DFT results

## Ca6SO2F6 (P-31m)
MGGAC results
effective mass of electrons: 0.61 m0

## alpha-Bi2O3 (P21/c), +1% uniaxial strain along [100]
evGW0@r²SCAN results
theoretical band gap: 3.19 eV
expt.: unstrained Bi2O3 (α, monoclinic, P21/c): band gap = 2.85 eV